Zr-doped Σ5 (001) twist grain boundary in fcc Rh, one solute atom per 0.72 nm²
functional: r²SCAN
remark: this method missed its lab check
segregation energy at the most stable site, relative to a substitutional site in bulk Rh (negative = favorable segregation): -0.54 eV